Simulation summary

SnO2 (tetragonal, P42/mnm) with 2.08% Ta occupancy of the Sn site (5.7×10²⁰ cm⁻³), periodic neutral impurities, r2SCAN lattice of the undoped host, spin-orbit coupling neglected by TASK on r2SCAN geometries (remark: not checked against measurements) -> mean energy of the second-lowest Ta d level in the conduction band (above the valence band edge) 4.89 eV, bottom of the second-lowest Ta d level in the conduction band (above the valence band edge) 4.64 eV, top of the second-lowest Ta d level in the conduction band (above the valence band edge) 5.06 eV, filling of the second-lowest Ta d level in the conduction band 0.0 %, share on Ta of the second-lowest Ta d level in the conduction band 63 %
SnO2 (P42/mnm) with Ta on 4.17% of the Sn sites (1.1×10²¹ cm⁻³), periodic array of neutral dopants, at the undoped r2SCAN lattice, no spin-orbit coupling by TASK on r2SCAN geometries (remark: not checked against measurements) -> mean energy of the second-lowest Ta d level in the conduction band (above the valence band edge) 5.12 eV, bottom of the second-lowest Ta d level in the conduction band (above the valence band edge) 4.69 eV, top of the second-lowest Ta d level in the conduction band (above the valence band edge) 5.32 eV, filling of the second-lowest Ta d level in the conduction band 0.0 %, share on Ta of the second-lowest Ta d level in the conduction band 62 %